compound; symmetry; theory; result
BaSr2Te3; P-3m1; r²SCAN+rVV10; "linear pressure coefficient of Eg -65.8 meV/GPa; theoretical hydrostatic deformation potential of the gap (dE_g/dlnV) 2.31 eV; theoretical logarithmic volume derivative of the minimum direct bandgap 1.89 eV; bulk modulus of elasticity 35.1 GPa"
KAgBiF5; C2/c; r2SCAN; "average partial charge on potassium by Bader partitioning 0.90 e; average partial charge on silver by Bader partitioning 0.76 e; average partial charge on bismuth by Bader partitioning 2.24 e; average partial charge on fluorine by Bader partitioning -0.78 e"
Zr6MoPd; I4/mmm; r2SCAN; "average Bader volume of Zr 19.9 Å3; average Bader volume of Mo 23.5 Å3; average Bader volume of Pd 23.3 Å3"
CsLi3Cl4; Cmcm; r2SCAN; "average Bader volume of Cs 36.1 Å3; average Bader volume of Li 3.7 Å3; average Bader volume of Cl 34.4 Å3"